Formula	Symmetry	Functional	Remark	Energy of mixing from Ti2CrN3 and Ti2WN3 in the Immm structure [meV/atom]
Ti4CrWN6	C2/m, no. 12	TPSS	doubtful: it includes the strain energy of another functional's geometry	0.581